Computed values

DFT-PBEsol run on ordered Mg3PdAl0.5Ga0.5 (Pmm2) (remark: doubtful: the cell and its end members may not have kept one structure) finished: mixing enthalpy with respect to Pmmn Mg3PdGa and Pmmn Mg3PdAl = 1.126 meV/atom